DFT results

Q: What does r2SCAN+D3(BJ) give for Ag1 Ga1 P2 S4 Se2 [P1, No. 1]?
A: The mean distance from Se to its nearest neighbour is 2.201 Å.